Calculated properties

According to optB88-vdW, orthorhombic sodium antimonate (Cmcm) (+1% uniaxial strain along [010]) has an effective mass of electrons of 0.46 mₑ. According to rev-vdW-DF2, orthorhombic copper(I) dicyanamide (Cmcm) (-1% uniaxial strain along [001]) has an effective mass of electrons of 0.39 mₑ. According to DFT-r2SCAN, tetragonal STe6Zn7 (I-4m2) has an effective mass of electrons of 0.13 mₑ. According to DFT (LDA), triclinic C8H8OSe2 (P-1) (at 1 GPa) (remark: doubtful) has an effective mass of electrons of 3.75 mₑ. At the TASK level, tetragonal carbon dioxide (P4_2/mnm) (at 1 GPa) shows an effective mass of electrons of 2.65 mₑ. At the mBEEF level, orthorhombic Bi3NbO7 (C222_1) shows an effective mass of electrons of 0.66 mₑ. According to SOGGA, monoclinic HfO6PtSr2 (C2/m) (at 20 GPa) has an effective mass of electrons of 0.47 mₑ. According to WC, tetragonal LiNa2SbSe4 (I-4) (on the lattice of Na2LiPSe4) has an effective mass of electrons of 0.66 mₑ.